{"compound": "a (111) superlattice of perovskite SrTiO3 and SrZrO3", "system": "3 and 1 cation planes in turn, stress-free", "method": "PBEsol", "remark": "not checked against measurements", "formation energy relative to 0.75 perovskite SrTiO3 + 0.25 perovskite SrZrO3 [meV per formula unit]": 60.0}